A surface O atom (bonded to Si, and to C of the adsorbate; 1.1 Å below the adsorbate-free surface's top heavy atom) beside reacted MeCHO (inserted into a surface Si-O bond) on amorphous SiO2 with 4.1 F per nm² (coverage 0.69 per nm²) was studied in r²SCAN ΔSCF on r²SCAN+rVV10 geometries (remark: its lab check passed, but had no case like this; one small patch, and a learned potential made the glass; the surface is metastable, as it has a lower form; other products may be lower), where its O 1s XPS peak position on a binding-energy scale zeroed at the adsorbate-free surface's vacuum level and calibrated with one measured line equals 538.52 eV, its O 1s binding energy shift relative to the substrate peak equals -0.28 eV, its initial-state contribution to the O 1s core-level shift relative to the substrate peak equals -0.31 eV and its final-state component of the O 1s CLS (referenced to the substrate line) equals 0.03 eV.